Computed values

* SiH3 adsorbate on Si-terminated Mo3Si(110) bearing 17.7 F atoms nm⁻², supercell area of 1.35 nm²: rev-vdW-DF2 (remark: the surface itself rearranges; the layer rearranges into a higher form than its reference, and a lower one may exist) shortest bond between an Si atom of the adsorbate and an Si atom of the surface 2.40 Å, largest Si-H bond length inside the adsorbate 1.49 Å
* SiH3SiH2SiH2 on the Si-terminated IrSi(011) surface (axes b < a < c) with a precoverage of 7.6 Si per nm², supercell area of 1.57 nm²: rev-vdW-DF2 shortest bond between an Si atom of the adsorbate and an Si atom of the surface 2.35 Å, r(Si–H) within the adsorbate 1.50 Å, Si–Si bond length in the adsorbate 2.36 Å
* SiH3SiH2 coadsorbed with a pre-existing C6H6 adlayer (1.7 per nm²) on Si-terminated C54-TiSi2(111), supercell area of 1.82 nm²: rev-vdW-DF2 shortest bond between an Si atom of the adsorbate and an Si atom of the surface 2.36 Å, d(Si_ads–Ti_surf), shortest 2.84 Å, d(H_ads–Ti_surf), shortest 2.14 Å, largest Si-H bond length inside the adsorbate 1.55 Å, Si–Si bond length in the adsorbate 2.35 Å
* SiH3SiHSiH3 adsorbed on Si-terminated tetragonal MoSi2(112) precovered with 2.4 (CH3)3CN per nm², 1.65 nm² cell: rev-vdW-DF2 (remark: the layer rearranges into a higher form than its reference, and a lower one may exist) shortest bond between an Si atom of the adsorbate and an Si atom of the surface 2.38 Å, largest Si-H bond length inside the adsorbate 1.50 Å, Si–Si bond length in the adsorbate 2.36 Å
* SiH3SiHSiH3 on Ni/Si-terminated NiSi(111) with 8.6 preadsorbed CO per nm², supercell area of 1.16 nm²: rev-vdW-DF2 (remark: the layer rearranges into a higher form than its reference, and a lower one may exist) shortest bond between an Si atom of the adsorbate and an Si atom of the surface 2.39 Å, largest Si-H bond length inside the adsorbate 1.50 Å, longest Si-Si bond length in the adsorbate 2.37 Å
* SiH2Cl adsorbate on Si-terminated TaSi2(10-12) bearing 9.2 Cl atoms nm⁻², supercell area of 1.53 nm²: rev-vdW-DF2 (remark: the surface itself rearranges; the layer rearranges into a higher form than its reference, and a lower one may exist; the layer has a lower arrangement that the search missed; may include a further rebuilding of the surface; the layer is metastable) shortest bond between an Si atom of the adsorbate and an Si atom of the surface 2.39 Å, largest Si-H bond length inside the adsorbate 1.49 Å, r(Si–Cl) within the adsorbate 2.08 Å
* SiI2 on Ru/Si-terminated RuSi(110) (CsCl type) with 10.3 Si/nm² precoverage, supercell area of 0.97 nm²: rev-vdW-DF2 shortest bond between an Si atom of the adsorbate and an Si atom of the surface 2.34 Å, largest I-Si bond length inside the adsorbate 2.50 Å